{"compound": "monoclinic ScBi2Se2S2Cl", "space_group": "No. 8", "method": "DFT-LDA", "remark": "doubtful: it includes the strain energy of another functional's geometry", "mixing enthalpy with respect to C2/m ScBi2S4Cl and C2/m ScBi2Se4Cl [meV/atom]": 4.935}